DFT results

monoclinic AgCoF5 (C2/c) was studied in r2SCAN, where its density equals 4.53 g/cm³, its energy relative to competing phases equals -5 meV atom⁻¹ and its E_coh equals 3.52 eV/atom.
As measured, Hg3S2Cl2 (I213) has a density of 6.89 g/cm³ (corderoite (α), cubic). Within r2SCAN+rVV10, α-Hg3S2Cl2 (I213) is found to have a density of 6.85 g/cm³, an energy relative to competing phases of -62 meV atom⁻¹ and an E_coh of 2.13 eV/atom.
Within r2SCAN, hexagonal YIrPb (P-62m) is found to have a density of 12.30 g/cm³, an energy relative to competing phases of 24 meV atom⁻¹, an E_coh of 5.36 eV/atom and an electronic density of states at the Fermi level N(E_F) of 0.56 per eV per atom.
Within PBE, rhombohedral Ti2Ni3Sn2 (R3m) is found to have a density of 7.66 g/cm³, an energy relative to competing phases of 55 meV atom⁻¹, an E_coh of 4.90 eV/atom and an electronic density of states at the Fermi level N(E_F) of 0.56 per eV per atom.
orthorhombic trichloromethane (Pnma) was studied in r2SCAN+D4, where its density equals 1.97 g/cm³ and its energy relative to competing phases equals 59 meV atom⁻¹.
hexagonal NaRh6Si4 (P-6m2) was studied in r2SCAN, where its density equals 8.02 g/cm³, its energy relative to competing phases equals -8 meV atom⁻¹, its E_coh equals 5.55 eV/atom and its electronic density of states at the Fermi level N(E_F) equals 0.33 per eV per atom.
V3Re3RuSi (R3m) was studied in r2SCAN, where its density equals 12.98 g/cm³, its energy relative to competing phases equals 14 meV atom⁻¹, its E_coh equals 6.43 eV/atom and its electronic density of states at the Fermi level N(E_F) equals 0.30 per eV per atom.
Within r2SCAN, orthorhombic Eu2Au2Cd (Immm) is found to have a density of 10.40 g/cm³, an energy relative to competing phases of 29 meV atom⁻¹, an E_coh of 3.18 eV/atom and an electronic density of states at the Fermi level N(E_F) of 0.57 per eV per atom.
Within PBE, tetragonal CsHg2AlS4 (I-42d) is found to have a density of 4.23 g/cm³, an energy relative to competing phases of -15 meV atom⁻¹ and an E_coh of 2.86 eV/atom.
Within r2SCAN, hexagonal HfFe5 (P63mc) is found to have a density of 9.46 g/cm³, an energy relative to competing phases of 19 meV atom⁻¹, an E_coh of 5.06 eV/atom and an electronic density of states at the Fermi level N(E_F) of 0.31 per eV per atom.
Within r2SCAN, monoclinic Ba2LaBiO6 (C2/m) is found to have a density of 7.00 g/cm³, an energy relative to competing phases of -65 meV atom⁻¹ and an E_coh of 5.33 eV/atom.
In the lab, InOF (Fddd) shows a density of 6.6 g/cm³. Within r2SCAN, InOF (Pbcm) is found to have a density of 6.60 g/cm³, an energy relative to competing phases of 37 meV atom⁻¹ and an E_coh of 4.31 eV/atom.